DFT results

- Y4HfTi2SnO14 (C2/m): DFT (LDA) effective mass of electrons 1.54 m0
- GaVC2 (R3m): optB86b-vdW effective mass of electrons 0.56 m0